LDA predicts that Al<sub>2</sub>B<sub>2</sub>P<sub>3</sub>As (space group P3m1) has a formation energy per atom of -0.15 eV per atom.
r2SCAN predicts that TaCoRu (space group P63/mmc) has a density of states within about 0.2 eV of the Fermi energy of 0.604 states/eV per atom.
r2SCAN predicts that NbV2Ge6 (space group C222) has a density of states within about 0.2 eV of the Fermi energy of 0.518 states/eV per atom.
PBEsol predicts that W4MoGe3 (space group I4/mcm) (on the lattice of Nb4MoGe3) has a C<sub>33</sub> of 271.8 GPa, a C<sub>44</sub> of 59.75 GPa, a VRH Poisson's ratio of 0.321, an isotropic aggregate V<sub>P</sub> of 4.472 km s⁻¹, a transverse elastic wave velocity in the polycrystal of 2.297 km s⁻¹ and a Θ<sub>D</sub> (elastic) of 304.1 K.
MACE-MPA-0+D3(BJ) (machine-learned potential) predicts that stibnite (antimony trisulfide) (ε<sub>biax</sub> = -0.75% in the (100) plane) has an E<sub>strained</sub> − E<sub>unstrained</sub> of 0.687 meV atom⁻¹ and an average in-plane normal stress (+ tensile, − compressive) of -0.625 GPa.
HSE06 gives ordered Sn<sub>0.1875</sub>Ge<sub>0.75</sub>Si<sub>0.0625</sub> (space group R3m) (ε<sub>biax</sub> = +0.8% in the (0001) plane) a computed band gap E<sub>g</sub> of 0.00 eV.
LDA gives Ba<sub>2</sub>Mg<sub>2</sub>PBiO (space group Cm) (remark: doubtful: it includes the strain energy of another functional's geometry) a formation energy per atom of -1.51 eV per atom.
r2SCAN gives zinc blende mercury selenide (space group F-43m) a length of lattice vector a of 6.193 Å, a theoretical density of 7.817 g/cm^3, an average distance from each atom to its closest neighbor of 2.682 Å, a minimum first-shell distance around Hg of 2.682 Å and a d<sub>max</sub> from Hg to its first coordination shell of 2.682 Å. In the lab, it shows a = 6.08 Å (zincblende) and a density of 8.2 g/cm³ (zincblende, 300 K).
SCAN+rVV10 predicts that PtPdHgIn (space group Pmmm) has a computed band gap E<sub>g</sub> of 0.00 eV.
HSE06 predicts that Ag<sub>5</sub>Pd<sub>5</sub>Sn<sub>2</sub> (space group Pmmm) (remark: doubtful: it includes the strain energy of another functional's geometry) has a formation energy per atom of -0.28 eV per atom.
r2SCAN predicts that ZrS (zirconium monosulfide) (space group P6<sub>3</sub>/mmc) has a formation energy per atom of -1.79 eV per atom.
PBEsol gives Zn2SeTe (space group R3m) a theoretical density of 5.569 g/cm^3, an average distance from each atom to its closest neighbor of 2.503 Å, a length of lattice vector a of 4.146 Å, a c lattice constant of 40.54 Å and a ⟨d<sub>NN</sub>⟩ (Zn site, 4-fold coordination) of 2.539 Å.
MACE-MPA-0 (machine-learned potential) gives CrN (chromium nitride) (space group I4/mmm) (ε_[100] = -3%, uniaxial) an E<sub>strained</sub> − E<sub>unstrained</sub> of 1.626 meV atom⁻¹ and a σ (uniaxial, tension positive) of -2.719 GPa.
r²SCAN+rVV10 gives NbTiN (space group P4/nmm) a density of states within about 0.2 eV of the Fermi energy of 0.380 states/eV per atom.
PBEsol gives GaB<sub>3</sub>N<sub>3</sub>P (space group Amm2) an average volume per atom of 12.5 Å³ per atom.
r2SCAN gives PbNiBiF (space group P4/nmm) (+1.5% uniaxial strain along [001]) (remark: doubtful: the k-mesh, or the interpolation on it, may be too coarse) a density of states within about 0.2 eV of the Fermi energy of 0.580 states/eV per atom.
HSE06 predicts that Sr<sub>2</sub>Au<sub>4</sub>AgSn<sub>3</sub> (space group P-4m2) (ε<sub>biax</sub> = -1% in the (001) plane) has an average volume per atom of 24.5 Å³ per atom.
SG4 predicts that Ba4Bi2S (space group I4/mmm) has a computed band gap E<sub>g</sub> of 0.45 eV.
HSE06 gives Fe<sub>7</sub>Pb<sub>7</sub>F<sub>34</sub> (space group C2/m) (remark: not the ground state) a computed band gap E<sub>g</sub> of 1.48 eV.
PBEsol gives LaPb<sub>2</sub>TaO<sub>6</sub> (space group I4/m) a formation energy per atom of -2.30 eV per atom.
PET-OMat-S (machine-learned potential) predicts that CoPtPd2Si5 (space group P3m1) has a softest optical mode frequency at q = 0 (negative if unstable) of 20.91 cm^-1.
r2SCAN gives In3Al3PSb5 (space group Pmm2) (remark: doubtful) an imaginary refractive index (589 nm) of 4.590 and a 193 nm refractive index of 0.635.
PBEsol predicts that BaCaPt (space group P4/nmm) has an average volume per atom of 29.9 Å³ per atom.
HISS gives C<sub>14</sub>H<sub>14</sub>N<sub>4</sub>Se<sub>4</sub> (space group P-1) a computed band gap E<sub>g</sub> of 0.62 eV.